Calculated properties

interstitial Nb in amorphous W36Si14N50, relaxed from the largest voids, site-averaged by r2SCAN (remark: a learned potential made the glass) => Nb Bader charge in the transition state for the lowest-barrier migration hop 1.76 e, Nb Bader volume in the transition state for the lowest-barrier migration hop 13.8 Å³, magnetic moment of Nb at the easiest hop's saddle 0.2 μ_B, distance between Nb and the closest neighboring atom at the saddle point of the lowest-barrier jump 1.99 angstrom
an extra Nb atom in amorphous W39Si23N38, relaxed from the largest voids, mean over sites by r2SCAN (remark: a learned potential made the glass) => net Bader charge on Nb in the relaxed resting position 1.67 e, atomic volume of Nb at its relaxed site from Bader analysis 12.7 Å³, local magnetic moment of Nb in the relaxed position 0 μ_B, d_min(Nb–X) at rest, X = any neighbouring atom 2.08 angstrom